AlN [P6_3mc, #186], ordered substitutional alloy with B occupying 1/4 of the Al sites, wurtzite structure, neutral Al3BN4 cell of symmetry Cm, B fills whole (0001) planes, in tension along [0001], other stresses relaxed by DFT-r2SCAN (remark: the cell distorts with no load, and only one orientation of that was followed; B has broken a bond, so the cell is no longer wurtzite) => volumetric strain at a tensile strain of 1% 0.6 %, volumetric strain at a tensile strain of 2.5% 1.5 %, volumetric strain at a tensile strain of 5% 3.2 %, volumetric strain at a tensile strain of 7.5% 4.9 %, volumetric strain at a tensile strain of 10% 6.7 %, volumetric strain at a tensile strain of 12.5% 8.5 %